Within DD-PBE0 on r2SCAN geometries, densified a-SiO2 with one extra Co atom (charge +1, mean over cells) (remark: not checked against measurements; the glass is a bond-switching model) is found to have a migration energy barrier to a distance of 10 Å, referenced to the lowest site of 0.68 eV. interstitially incorporated Sb in amorphous La2O3 (charge +3, mean over cells) was studied in PBEsol on r2SCAN geometries (remark: not checked against measurements; a learned potential made the glass; a saddle is unconfirmed; a lower path may be missing; the glass settles at the lowest site, which raises the barrier), where its migration energy barrier to a distance of 10 Å, referenced to the lowest site equals 6.59 eV.